According to binary-encounter-Bethe (BEB) theory on Hartree-Fock orbitals with an ωB97M-V threshold, gaseous NiI2 (name: nickel diiodide) (remark: not checked against measurements; Hartree-Fock's electronic state may differ from DFT's) has a total cross section for ionization by electron impact at 70 eV of 12.9 Å², a total cross section for ionization by electron impact at 100 eV of 11.9 Å², a total cross section for ionization by electron impact at 200 eV of 8.97 Å², a total cross section for ionization by electron impact at 500 eV of 5.21 Å² and a total cross section for ionization by electron impact at 1000 eV of 3.18 Å².
At the r²SCAN+rVV10 level, the reaction O-H* + HfCl4 → O-HfCl3* + HCl (first ligand exchange) on hydroxylated hexagonal La2O3(0001), with 10.0 OH per nm² (1.20 nm² cell) (remark: other bonds change too) shows a d_Hf-O (new bond, final state) of 1.93 Å.
At the B3LYP-D4/C-PCM level, TS1 (aqueous Ge–Si cleavage by OH⁻, GeH(OH)2-SiH3 cluster model of SiGe) (3 further explicit waters, etchant at 1 mol/L, associative path; at this point: Ge-O forms and H transfer) shows a germanium–silicon separation along the bond to the leaving group of 2.392 Å, an abs(ν_imag) of 871 cm-1, a Ge-O distance (forming bond) of 2.949 Å and an angle between the forming bond and the leaving-group bond of 71 °.
At the r²SCAN level, a Ga atom (neighbours O at 1.85, 1.87 and 1.89 Å; nearest metal Zn at 2.84 Å; 1.78 Å from the defect) with the most spin in its sphere at an O vacancy (charge +1; the missing O was bonded to 2 Ga and 1 Zn; nearest metals Zn at 1.8 Å, Ga at 1.8 Å, Ga at 2.8 Å, Ga at 3.7 Å and In at 3.9 Å) in low-density a-InGaZnO4 (ρ = 5.24 g/cm³) (remark: not checked against measurements; a learned potential made the glass; this method's Ga and In couplings were 30 to 70% too small in two measured radicals; the isotropic part lacks core polarization; this form is never the stable one in HSE06) shows an isotropic hyperfine parameter for ⁶⁹Ga of 2101 MHz, a principal hyperfine parameter A_ii(⁶⁹Ga), smallest by absolute value of 2029 MHz, an intermediate-magnitude principal value of the ⁶⁹Ga hyperfine tensor of 2030 MHz and a largest-magnitude principal component of the gallium-69 hyperfine interaction of 2244 MHz.